First-principles data

Compound; Space group; Method; Net moment [μB per atom]
Ni₂Sr; Fd3̄m, No. 227; DFT (r2SCAN); 0.08
gallium oxide bromide; Pca2₁, No. 29; r2SCAN+rVV10; 0.00
YGeBr; P4/nmm, No. 129; DFT (r2SCAN); 0.00
titanium(IV) oxybromide; C2, No. 5; r2SCAN+rVV10; 0.00
In₃Ac; Pm3̄m, No. 221; r2SCAN+rVV10; 0.00
NaScS2; R-3m; DFT (r2SCAN); 0.00
SrAgBi; P4/nmm; r2SCAN+rVV10; 0.00
IrScSb; F4̄3m, No. 216; DFT (r2SCAN); 0.00
lutetium(III) nitride; Fm3̄m, No. 225; DFT (r2SCAN); 0.00
cupric dichromate; Cmcm, No. 63; r2SCAN+U; 0.00
ScTlS₂; P3̄m1, No. 164; r2SCAN+rVV10; 0.00
TaTl₂OF₅; Cm, No. 8; r2SCAN+rVV10; 0.00